{"compound": "Y3Sc5Ni8", "space_group": "Pm-3m", "method": "r²SCAN", "average volume per atom [Å³/atom]": 16.9}
{"compound": "Mn6MoO12", "space_group": "R-3", "method": "r²SCAN", "modulus of rigidity [GPa]": 85, "tensile modulus [GPa]": 219}
{"compound": "NiCo2SnO6", "space_group": "Pc", "method": "r2SCAN+U+rVV10", "mass per unit volume [g cm⁻³]": 6.91, "E_compound − E_competing phases [meV atom⁻¹]": 113}
{"compound": "Sr3WP4", "space_group": "#160", "method": "r²SCAN", "mass per unit volume [g cm⁻³]": 4.34, "E_compound − E_competing phases [meV atom⁻¹]": 118, "cohesive energy Ec [eV per atom]": 4.29}
{"compound": "Ba2La2NbAs5", "space_group": "#139", "method": "r²SCAN", "magnetization M [μB per atom]": 0.00}
{"compound": "Mn2HfSe4", "space_group": "C2/c", "method": "r2SCAN+rVV10", "average volume per atom [Å³/atom]": 22.2}
{"compound": "CaBe2N2", "space_group": "#140", "method": "HSE", "computed min. direct gap [eV]": 3.79}
{"compound": "α-HgCrO4", "method": "r²SCAN", "enthalpy of formation [eV per atom]": -1.30}
{"compound": "NbO2", "space_group": "P-1", "method": "r2SCANh", "computed min. direct gap [eV]": 0.85, "mass per unit volume [g cm⁻³]": 4.79, "E_compound − E_competing phases [meV atom⁻¹]": 96, "lab value": "NbO2 (I41/a): density = 5.9 g/cm³ (X-ray)"}
{"compound": "Mg3V7Si5O20", "space_group": "#12", "method": "r2SCAN+U", "maximum on-site magnetic moment [μ_B]": 2.18, "saturation magnetic polarisation Js [T]": 0.10, "energy advantage of parallel spin alignment over the best alternative arrangement [meV per magnetic atom]": -271}
{"compound": "CrVSbTe3", "space_group": "#62", "method": "r2SCAN+rVV10", "average volume per atom [Å³/atom]": 25.9}
{"compound": "YAuRu2O6", "space_group": "Aea2", "method": "r²SCAN", "mass per unit volume [g cm⁻³]": 7.70, "E_compound − E_competing phases [meV atom⁻¹]": 115, "cohesive energy Ec [eV per atom]": 5.34, "D(EF) [per eV per atom]": 0.16}